With PBE, we obtain for the (001) surface of pyrite-type SiP2 in Pa-3 (5.7 Å film) a density of states within about 0.2 eV of the Fermi level of 0.072 states/eV per atom.